DFT results

isolated Sb atom on defective free-standing ML 1H-NbS2 (one V_S, upper S sublayer), adsorption from the upper side, relaxed | rev-vdW-DF2 | shortest Sb-S distance: 2.65 Å